Cr5Si3 (P63/mcm): calculated and measured properties

Density
- calculated, PBEsol: 6.13 g/cm³
- expt.: 5.71 g/cm³ (hexagonal, stabilized by C, N or O)